Simulation summary

| formula | case | functional | remark | band centre of the lowest Ti d band within the conduction band, measured from the valence band maximum [eV] | bottom of the lowest Ti d level in the conduction band, above the valence band edge [eV] | upper edge of the lowest Ti d-derived band in the conduction band, above the VBM [eV] | filling of the lowest titanium d level in the conduction band [%] | PDOS weight on Ti of the lowest Ti-d conduction-band level [%] |
|---|---|---|---|---|---|---|---|---|
| Ti-doped 3C-SiC (F-43m) with 6.25% of the Si sites substituted (3.0×10²¹ cm⁻³) | without spin-orbit coupling, periodic arrangement of neutral dopant atoms, undoped bulk r2SCAN cell dimensions | HSE06 on r2SCAN geometries | not checked against measurements | 3.30 | 3.22 | 3.36 | 0.0 | 37 |